Computed values

Crystal	Symmetry	Theory	Result	lab value
(C2H5ON)(As4O6)	P-1	r2SCAN+D4	ρ 2.87 g cm⁻³	-
InNb6Te3Se5	P-6	r2SCAN	ρ 7.33 g cm⁻³; energy above the convex hull of competing phases 21 meV per atom; cohesive energy (E_coh) 4.81 eV/atom; total DOS at the Fermi energy 0.28 per eV per atom	-
In2Al	P-3	r2SCAN	ρ 6.22 g cm⁻³; cohesive energy (E_coh) 2.78 eV/atom; total DOS at the Fermi energy 0.41 per eV per atom	-
La2CuSiN4	C2/m	r2SCAN	ρ 6.30 g cm⁻³; energy above the convex hull of competing phases 196 meV per atom; cohesive energy (E_coh) 5.51 eV/atom; total DOS at the Fermi energy 0.08 per eV per atom	-
IrAg	P4/nmm	r2SCAN	ρ 16.00 g cm⁻³; energy above the convex hull of competing phases 31 meV per atom; cohesive energy (E_coh) 4.97 eV/atom; total DOS at the Fermi energy 0.58 per eV per atom	-
Ti3MoFe4	Im-3m	r2SCAN	ρ 7.09 g cm⁻³; energy above the convex hull of competing phases 118 meV per atom; cohesive energy (E_coh) 4.88 eV/atom; total DOS at the Fermi energy 0.71 per eV per atom	-
BaMnTaO5	Pbam	r2SCAN+U	ρ 6.50 g cm⁻³; energy above the convex hull of competing phases 81 meV per atom	-
VOF	Pna21	r2SCAN+U	ρ 4.40 g cm⁻³	VOF (rutile, P42/mnm): density = 4.46 g/cm³ (directly observed density)
BiPtTiO6	C2	r2SCAN+rVV10	ρ 8.69 g cm⁻³; energy above the convex hull of competing phases 91 meV per atom; cohesive energy (E_coh) 5.11 eV/atom	-
Nb5Co3	P4/mmm	r2SCAN	ρ 8.58 g cm⁻³; energy above the convex hull of competing phases 41 meV per atom; cohesive energy (E_coh) 5.85 eV/atom; total DOS at the Fermi energy 0.60 per eV per atom	-
CrIr2Ag	C2/m	r2SCAN	ρ 15.59 g cm⁻³; energy above the convex hull of competing phases 66 meV per atom; cohesive energy (E_coh) 5.27 eV/atom; total DOS at the Fermi energy 0.60 per eV per atom	-
NbS	Pnma	r2SCAN	ρ 6.47 g cm⁻³; energy above the convex hull of competing phases 45 meV per atom; cohesive energy (E_coh) 5.80 eV/atom; total DOS at the Fermi energy 0.67 per eV per atom	-